| Crystal | Case | Functional | Remark | Quadrupole coupling C_Q of ⁷¹Ga [MHz] |
|---|---|---|---|---|
| a-InGaZnO$_4$ (cooling rate 270 K/ps) | Ga atom (bonded to 4 O at 1.85 to 1.89 Å), defect-free, quenched sample 6 | r2SCAN with semicore states | such values missed their lab check; a learned potential made the glass | 23.2 |